First-principles data

DFT-LDA predicts that PdMnP (P4/nmm, no. 129) has a magnetization M of 0.61 μB per atom.